compound  symmetry  method  E_form [eV atom⁻¹]
Ge₂HfSnO₆  I4/m  MACE-MPA-0 (machine-learned potential)  -1.9